Q: What does r2SCAN+rVV10 give for a surface O atom (bonded to H and Si, and to Fe of the adsorbate; level with the adsorbate-free surface's top heavy atom) beside the adsorbed product of the step O-H* + Fe(iPr-amd)2 → O-Fe(iPr-amd)* + HiPr-amd (iPr-amd = N,N'-diisopropylacetamidinato) on α-cristobalite SiO2(101) with 4.9 Q³ silanols/nm² (θ = 0.61 nm⁻²) (remark: the product may have lower forms)?
A: The bond distance R(O–H) is 0.97 Å, the bond distance R(O–Si) is 1.65 Å and the interatomic distance of the O-Fe bond (substrate to adsorbate) is 2.26 Å.